{"compound": "tantalum carbosulfide", "system": "neutral C monovacancy in a sheet, supercell of 35 atoms", "method": "DFT-HSE06", "density of states within about 0.4 eV of the Fermi level [states/eV per atom]": 0.258}
{"compound": "cubic triiron aluminide", "space_group": "Fm3̄m", "system": "neutral H in an interstitial position, supercell of 32 atoms", "method": "DFT-PBEsol", "density of states within about 0.4 eV of the Fermi level [states/eV per atom]": 0.970, "spin polarisation near the Fermi level [%]": -18.03, "net spin moment of the cell [μB]": 45.5, "largest spin moment on one atom [μB]": 2.405}